With DD-RSH-CAM, we obtain for a Rh-for-Al substitution (Rh_Al) in luzonite-type Ga3AlAs4 (ordered phase of the alloy) a closest rhodium–arsenic distance, charge state +2 of 2.36 angstrom, a Rh dopant offset from the lattice site at q = +2 of 0.02 angstrom, a closest rhodium–arsenic distance, charge state +1 of 2.37 angstrom, a Rh dopant offset from the lattice site at q = +1 of 0.10 angstrom, a closest rhodium–arsenic distance, charge state 0 of 2.37 angstrom and a Rh dopant offset from the lattice site at q = 0 of 0.30 angstrom.